With r2SCAN+rVV10, we obtain for Na2SrSbH (No. 127) a hole mass in the heaviest direction of 2.28 mₑ, a holes' distance to the next band at their edge of 0.00 eV, an electrons' least distance to the next band, among the states near their edge of 0.00 eV, a holes' least distance to the next band, among the states near their edge of 0.00 eV, a distance from the electrons' edge to the other spin's of 0.00 eV and a distance from the holes' edge to the other spin's of 0.00 eV. With r2SCAN+rVV10, we obtain for RbHgAuSe2 (No. 67) a hole mass in the heaviest direction of 2.79 mₑ, a holes' distance to the next band at their edge of 0.25 eV, an electrons' least distance to the next band, among the states near their edge of 0.39 eV and a holes' least distance to the next band, among the states near their edge of 0.18 eV. Calculations on double perovskite Ba2CdTeO6 with r2SCAN yield a hole mass in the heaviest direction of 2.50 mₑ, a holes' distance to the next band at their edge of 0.00 eV, a least vertical distance from the electrons' band to the next, near its edge of 3.56 eV, a holes' least distance to the next band, among the states near their edge of 0.00 eV, a distance from the electrons' edge to the other spin's of 0.00 eV and a distance from the holes' edge to the other spin's of 0.00 eV. With r2SCAN, we obtain for SbSI (No. 12) a hole mass in the heaviest direction of 3.39 mₑ, a density-of-states mass of the holes of 2.75 mₑ, a holes' distance to the next band at their edge of 0.97 eV and a holes' least distance to the next band, among the states near their edge of 0.22 eV. With r2SCAN+rVV10, we obtain for InAlSe3 (No. 36) a hole mass in the heaviest direction of 2.68 mₑ, a holes' distance to the next band at their edge of 0.41 eV, an electrons' least distance to the next band, among the states near their edge of 0.99 eV, a holes' least distance to the next band, among the states near their edge of 0.03 eV, a distance from the electrons' edge to the other spin's of 0.00 eV and a distance from the holes' edge to the other spin's of 0.00 eV. With r2SCAN, we obtain for Ac2ZnO4 (Cmce) (remark: or more) a hole mass in the heaviest direction of 50 mₑ. With r2SCAN+rVV10, we obtain for CaMn2AsP (No. 11) a hole mass in the heaviest direction of 1.36 mₑ, a holes' distance to the next band at their edge of 0.02 eV, an electrons' least distance to the next band, among the states near their edge of 0.12 eV, a holes' least distance to the next band, among the states near their edge of 0.01 eV, a distance from the electrons' edge to the other spin's of 0.00 eV and a distance from the holes' edge to the other spin's of 0.00 eV. Calculations on Cd2(SO4)S (No. 122) with r2SCAN yield a hole mass in the heaviest direction of 22.39 mₑ, a holes' distance to the next band at their edge of 0.00 eV, an electrons' least distance to the next band, among the states near their edge of 2.67 eV and a holes' least distance to the next band, among the states near their edge of 0.00 eV. Calculations on BiCl (No. 12) with r2SCAN+rVV10 yield a hole mass in the heaviest direction of 1.55 mₑ, a holes' distance to the next band at their edge of 0.12 eV, an electrons' least distance to the next band, among the states near their edge of 0.04 eV, a holes' least distance to the next band, among the states near their edge of 0.05 eV, a mean mass of the heavier carrier of 0.41 mₑ and a contrast between the electrons' and the holes' directions of 14.0. Calculations on MgIn2S4 (P-3m1) with r2SCAN+rVV10 (remark: or more) yield a hole mass in the heaviest direction of 50 mₑ. Calculations on SbAsTe3 (P-3m1) with r2SCAN yield a hole mass in the heaviest direction of 0.44 mₑ, a density-of-states mass of the holes of 0.45 mₑ, a holes' distance to the next band at their edge of 0.68 eV and a holes' least distance to the next band, among the states near their edge of 0.28 eV. Calculations on AgSbS2 (No. 15) with r2SCAN yield a hole mass in the heaviest direction of 0.75 mₑ, a density-of-states mass of the holes of 0.37 mₑ, a holes' distance to the next band at their edge of 0.40 eV, a holes' least distance to the next band, among the states near their edge of 0.32 eV and a greatest mass of either carrier in any direction of 1.46 mₑ. Calculations on Cu2FeGaTe4 (P-4m2) with r2SCAN+rVV10 yield a hole mass in the heaviest direction of 3.71 mₑ, a holes' distance to the next band at their edge of 0.00 eV, an electrons' least distance to the next band, among the states near their edge of 0.04 eV and a holes' least distance to the next band, among the states near their edge of 0.00 eV. Calculations on Li4Pb2Si3O12 (No. 167) with r2SCAN yield a hole mass in the heaviest direction of 7.19 mₑ, a holes' distance to the next band at their edge of 0.12 eV, an electrons' least distance to the next band, among the states near their edge of 0.44 eV, a holes' least distance to the next band, among the states near their edge of 0.07 eV, a distance from the electrons' edge to the other spin's of 0.00 eV and a distance from the holes' edge to the other spin's of 0.00 eV. With r2SCAN+rVV10, we obtain for KMn4As3 (R-3m) (remark: or more) a hole mass in the heaviest direction of 50 mₑ. With r2SCAN+rVV10, we obtain for In4Te4SeS (P1) a hole mass in the heaviest direction of 2.43 mₑ, a holes' distance to the next band at their edge of 0.23 eV, an electrons' least distance to the next band, among the states near their edge of 0.14 eV, a holes' least distance to the next band, among the states near their edge of 0.14 eV, a distance from the electrons' edge to the other spin's of 0.00 eV and a distance from the holes' edge to the other spin's of 0.00 eV.